DFT results

rigid-ion Morse (force field) predicts that cubic O2Zr (Fm-3m) has an energy relative to the P42/nmc structure of 0.000 meV/atom.